r2SCAN+rVV10 gives SnS-structured monolayer GeSe (strain: -4% biaxial, structure: nonpolar, lattice: as in the polar phase) (remark: not checked against measurements; the gap closes away from the polar form, so it's sensitive to the k-mesh) a total energy with respect to the polar structure of 346.89 meV per 4-atom cell.